ωB97M-V//ωB97X-D3(BJ) gives gaseous (CH3)3CCO (remark: not checked against measurements) an adiabatic ionisation potential (AIP) of 6.41 eV.
PBE0-D3(BJ)//ωB97X-D3(BJ) gives gaseous Mo(C4H6)(CO) (name: (butadiene)(carbonyl)molybdenum) (remark: not checked against measurements; a ground state's spin is unsure) an adiabatic ionisation potential (AIP) of 6.60 eV, an adiabatic electron affinity (EA_a) of 0.83 eV and a first VDE of the corresponding monoanion of 0.84 eV.
ωB97M-V//ωB97X-D3(BJ) predicts that gaseous SnMe2(OSiH3) (name: dimethyl(siloxo)tin) (remark: not checked against measurements) has an adiabatic ionisation potential (AIP) of 6.71 eV.
ωB97M-V//ωB97X-D3(BJ) gives gaseous SiF2Cl (name: chlorodifluorosilyl radical) an adiabatic ionisation potential (AIP) of 8.45 eV and an adiabatic electron affinity (EA_a) of 2.77 eV.
PBE0-D3(BJ)//ωB97X-D3(BJ) gives gaseous Ga(tBu) (name: (tert-butyl)gallium) (remark: not checked against measurements) an adiabatic ionisation potential (AIP) of 6.66 eV.
r²SCAN-D4//ωB97X-D3(BJ) gives gaseous EtNH2 (name: ethylamine) an adiabatic ionisation potential (AIP) of 8.48 eV.
ωB97M-V//ωB97X-D3(BJ) gives gaseous W(CO)2 (name: dicarbonyltungsten) (remark: not checked against measurements; a ground state's spin is unsure) an adiabatic ionisation potential (AIP) of 7.09 eV.
B2GP-PLYP-D3(BJ)//ωB97X-D3(BJ) gives gaseous Mo(CO)4(CNMe) (name: tetracarbonyl(methyl isocyanide)molybdenum) (remark: not checked against measurements) an adiabatic ionisation potential (AIP) of 7.56 eV, an electron affinity at the fixed neutral geometry of 1.17 eV, an adiabatic electron affinity (EA_a) of 1.46 eV and a first VDE of the corresponding monoanion of 1.89 eV.
r²SCAN-D4//ωB97X-D3(BJ) gives gaseous Rh(Me-amd)2 (name: bis(N,N'-dimethylacetamidinato)rhodium) (remark: not checked against measurements; a ground state's spin is unsure) an adiabatic ionisation potential (AIP) of 5.95 eV.
PBE0-D3(BJ)//ωB97X-D3(BJ) gives gaseous ZrI3 (name: zirconium triiodide) (remark: not checked against measurements) an adiabatic ionisation potential (AIP) of 7.35 eV.
ωB97M-V//ωB97X-D3(BJ) gives gaseous CoOBr (name: bromooxocobalt) (remark: not checked against measurements; unsure, as CCSD(T) disagrees) an adiabatic ionization energy (rearranged cation) of 9.96 eV.
B2GP-PLYP-D3(BJ)//ωB97X-D3(BJ) gives gaseous CFClBr2 (name: dibromochlorofluoromethane) (remark: not checked against measurements) an adiabatic ionization energy (rearranged cation) of 10.32 eV, an electron affinity at the fixed neutral geometry of 0.16 eV, an adiabatic electron affinity (EA_a) of 1.32 eV and a first VDE of the corresponding monoanion of 2.81 eV.
ωB97M-V//ωB97X-D3(BJ) gives gaseous InBr2(CO) (name: dibromo(carbonyl)indium) (remark: not checked against measurements) an adiabatic ionisation potential (AIP) of 7.44 eV.
r²SCAN-D4//ωB97X-D3(BJ) gives gaseous RhBr(CO) (name: bromo(carbonyl)rhodium) (remark: not checked against measurements; an electronic state is unsure) an adiabatic ionisation potential (AIP) of 8.82 eV.
r²SCAN-D4//ωB97X-D3(BJ) gives gaseous NCl3 (name: nitrogen trichloride) (remark: not checked against measurements) an adiabatic ionisation potential (AIP) of 9.41 eV, an electron affinity at the fixed neutral geometry of 1.30 eV, an adiabatic electron affinity with substantial bond lengthening in the anion of 2.72 eV and a vertical detachment energy (VDE) of the highly stretched anion of 3.63 eV.
ωB97M-V//ωB97X-D3(BJ) gives gaseous GaMe2(OMe2) (name: (dimethyl ether)dimethylgallium) (remark: not checked against measurements) an adiabatic ionisation potential (AIP) of 4.83 eV.